Computed values

Task: estimate the RPBE ΔSCF on r2SCAN+rVV10 geometries result for a surface Ru atom (bonded to H and 9 Ru; 1.2 Å below the adsorbate-free surface's top heavy atom; one of 2 alike) beside intact adsorbed SiMe3(NHSiMe3) on (2×2)-O/Ru(0001) (0.25 ML, hcp hollow) (coverage 0.99 per nm²) (remark: its lab check passed, but had no case like this).
Answer: Ru 3d5/2 core-electron binding energy (CEBE) from EF on a scale anchored to one measured line 279.60 eV and EB(Ru 3d5/2) − EB(substrate Ru 3d5/2) -0.40 eV